crystal; space group; case; theory; remark; specific surface energy [J/m²]; measured
orthorhombic ordered Ga0.8Al0.2As; Imm2; (100)-oriented surface, film thickness 4.0 Å; r2SCAN+D3(BJ); doubtful: it includes the strain energy of another functional's geometry; 0.7; -
rutile-type SiO2; -; (100)-oriented surface, film thickness 6.3 Å; LAK; doubtful: it includes the strain energy of another functional's geometry; 1.3; SiO2 (phase not stated): mean surface energy 0.287 J/m² (surface free energy in vacuo)
monoclinic ZrO2; -; (010)-oriented surface, film thickness 7.8 Å; rigid-ion Morse (force field); -; 3.8; ZrO2 (monoclinic, P21/c): mean surface energy 3.4 J/m² (surface enthalpy, anhydrous surface, averaged over facets, calorimetry on nanoparticles)
rutile IrO2; -; (110)-oriented surface, film thickness 12.8 Å; PBE; -; 1.5; -
monoclinic TiSiO4; P2/c; (001)-oriented surface, film thickness 8.9 Å; SevenNet-0+D3(BJ) (machine-learned potential); -; 1.5; -
monoclinic ordered Mg0.25Cd0.25Zn0.5Te; Cm; (010)-oriented surface, film thickness 9.0 Å; PBE; -; 0.2; -
tetragonal Mn-Co-Ni compound Mn2CoNi; P4/mmm; (110)-oriented surface, film thickness 4.0 Å; PW91; doubtful: it includes the strain energy of another functional's geometry; 2.3; -
orthorhombic Ni-Zn-Sn compound NiZnSn8; C222; (100)-oriented surface, film thickness 12.9 Å; PET-OMat-S (machine-learned potential); -; 0.5; -
AlCu; R-3m; (10-10) surface, 6.4 Å film; PBEsol; doubtful: it includes the strain energy of another functional's geometry; 1.1; -
orthorhombic zirconium platinum germanide ZrPtGe2; Pmn21; (100)-oriented surface, film thickness 8.2 Å; MACE-MPA-0 (machine-learned potential); -; 1.2; -
orthorhombic MoGeSi; Cmcm; (001)-oriented surface, film thickness 9.3 Å; PBE; -; 1.9; -
MgMnGe; P4/nmm; (001) surface, 12.9 Å film; PBE; doubtful: it includes the strain energy of another functional's geometry; 0.9; -
monoclinic Ru-Pt-Ni compound Ru2PtNi; C2/m; (010)-oriented surface, film thickness 5.4 Å; r2SCAN+rVV10; doubtful: it includes the strain energy of another functional's geometry; 2.9; -
orthorhombic ordered W0.5Mo0.5; Cmmm; (010)-oriented surface, film thickness 11.1 Å; PBEsol; -; 3.3; -
MgZn3S4; Pmn21; (100) surface, 5.7 Å film; SevenNet-0 (machine-learned potential); -; 0.5; -
trigonal Ga3PAsSb; P3m1; (11-20)-oriented surface, film thickness 8.1 Å; PBE; doubtful: it includes the strain energy of another functional's geometry; 0.4; -